DD-r2SCANH predicts that zinc-blende MgSe (F-43m) (+2.25% biaxial strain in the (111) plane) has a theoretical smallest direct gap of 4.164 eV. Experiment gives unstrained MgSe (zinc blende, F-43m) a band gap of 4.05 eV (300 K). BEEF-vdW gives hexagonal NaBrF2 (P63/mmc) (-1% [0001] uniaxial strain) a theoretical smallest direct gap of 1.630 eV.